Simulation summary

Within HSE06 ΔSCF on r2SCAN+rVV10 geometries, a surface Ti atom (bonded to 5 O, and to N of the adsorbate; 0.7 Å below the adsorbate-free surface's top heavy atom; one of 2 alike) beside intact adsorbed SiH(NMe2)3 on clean anatase TiO2(101) (coverage 0.86 per nm²) (remark: its lab check passed, but had no case like this; its calibration, in a metal, may not carry over; at best metastable, as a reacted form is lower; less sure, as electrons probably drifted into a level that the hole pulls down; less sure for a transition metal in a compound) is found to have an E_B(Ti 2p3/2) (adsorbate-free surface E_vac = 0, calibrated to one experimental line) of 463.58 eV.

A surface Ti atom (bonded to 5 N, and to N of the adsorbate; 0.1 Å above the adsorbate-free surface's top heavy atom; one of 4 alike) beside the adsorbed product of the step Hf(NMe2)3* → Hf(NMe2)2* + NMe2* (earlier: Hf(NMe2)4 dissociates at its bond to NMe2) on pristine TiN(100) (coverage 0.86 per nm²) was studied in r2SCAN ΔSCF on r2SCAN+rVV10 geometries (remark: its lab check passed, but had no case like this; the program warned about the relaxation's electronic state; its calibration, in a metal, may not carry over; the product may have lower forms), where its binding energy of the Ti 2p3/2 photoemission line (zero at the Fermi level, calibrated using one measured line) equals 454.86 eV.

A surface Ti atom (bonded to H and 9 Ti; level with the adsorbate-free surface's top heavy atom; one of 2 alike) beside the adsorbed product of the step NH3 → NH2* + H* (NH3 dissociates at a bond to H) on bare Ti(0001) (coverage 0.84 per nm²) was studied in RPBE ΔSCF on r2SCAN+rVV10 geometries (remark: its lab check passed, but had no case like this; the product may have lower forms), where its binding energy of the Ti 2p3/2 photoemission line (zero at the Fermi level, calibrated using one measured line) equals 453.73 eV and its XPS chemical shift of Ti 2p3/2 from the substrate component equals 0.00 eV.

A Ti atom (bonded to 2 N at 1.86 Å and 2 O at 1.87 Å; 1.8 Å from the defect's centre; 0.9 Å outside the electrode's outer plane) at a Ti vacancy (in the electrode's outer plane) in a stack of m-HfO2(010) with TiN(001) top and bottom electrodes and 3.7 additional O atoms per nm² was studied in r2SCAN ΔSCF (remark: atoms' shifts narrowly missed their lab check; one small model of the interface; includes a wider rearrangement of the stack; atoms move off their sites), where its Ti 2p3/2 CEBE (zero at E_F, scale calibrated to one measured line) equals 456.01 eV and its Ti 2p XPS chemical shift from the mean line of the electrode interior in the defect-free stack equals 1.04 eV.